Simulation summary

compound & case & functional & remark & result \\
\hline
the reaction SiBr2CH3* → SiBrCH3* + Br* on Si-terminated hexagonal MoSi2(10-11) & - & r2SCAN+rVV10//rev-vdW-DF2 & the same calculation in rev-vdW-DF2 missed its lab check; no saddle, as the path falls straight to the products & proposed-path barrier height above the adsorbed initial state 0.12 eV \\
the reaction IrCl(CO)3* → Ir(CO)3* + Cl* on Si-terminated IrSi(011) (axes b < a < c) precovered with 7.6 Si per nm² & 1.57 nm² cell & RPBE//rev-vdW-DF2 & an adsorbed state may be short-lived; it may split as it lands; no saddle, as the path falls straight to the products; the top lies below the separated reactants or products & proposed-path barrier height above the adsorbed initial state -0.29 eV \\
the reaction Al(CH3)2Cl* → Al(CH3)Cl* + CH3* on Al-terminated RuAl(100) precovered with 14.9 Al per nm² & 1.07 nm² cell & optB88-vdW//rev-vdW-DF2 & the same calculation in rev-vdW-DF2 missed its lab check on clean surfaces' barriers; the barrier may be too high, as the path starts above the reactants' lowest state; the layer is metastable; no saddle was found on the path & proposed-path barrier height above the adsorbed initial state 0.34 eV; highest energy on the proposed pathway, relative to the vapor-phase reactant -0.92 eV; shift in the gas-referenced energy maximum of the proposed path relative to the clean surface 0.06 eV \\
TiSi2(131) surface step SiHCl2(ad) → SiHCl(ad) + Cl(ad) (Strukturbericht C54, Si/Ti-terminated, cell edges a < b < c) & - & RPBE//rev-vdW-DF2 & no saddle, as the path falls straight to the products; the top lies below the separated reactants or products & proposed-path barrier height above the adsorbed initial state -0.17 eV \\
the reaction Mo(C6H6)2* → Mo(C6H6)* + C6H6* on Mo(321) precovered with 10.8 H per nm² & 1.67 nm² cell & optB88-vdW//rev-vdW-DF2 & the same calculation in rev-vdW-DF2 missed its lab check on clean surfaces' barriers; an adsorbate's ring lies on the surface, and has nearly left its metal; no saddle, and the path may rise further & proposed-path barrier height above the adsorbed initial state 0.34 eV \\
dissociation of adsorbed PF into adsorbed F and P on Al-terminated NiAl(100) & - & r2SCAN+rVV10//rev-vdW-DF2 & the same calculation in rev-vdW-DF2 missed its lab check; no saddle, as the path falls straight to the products & proposed-path barrier height above the adsorbed initial state 0.23 eV \\
Ir(111): BH2OC(CF3)(CHC(CF3)(O))* -> BHOC(CF3)(CHC(CF3)(O))* + H* & - & RPBE//rev-vdW-DF2 & a bond is so stretched that an adsorbate may be little more than its pieces; a lower, chelated state may have been missed; the path may not begin at the reactant's pose; no saddle was found on the path & proposed-path barrier height above the adsorbed initial state 0.00 eV \\
the reaction CHCCHCC* → CHCC* + CHC* on Al/Co-terminated CoAl(110) precovered with 6.6 O per nm² & 0.91 nm² cell & optB88-vdW//rev-vdW-DF2 & the same calculation in rev-vdW-DF2 missed its lab check on clean surfaces' barriers; the layer rearranges into a higher form than its reference, and a lower one may exist; the barrier may be far too high, as the top wasn't joined to the reactant; no saddle, as the path falls straight to the products & proposed-path barrier height above the adsorbed initial state 1.33 eV; maximum energy along the proposed path relative to the separately adsorbed products 1.70 eV \\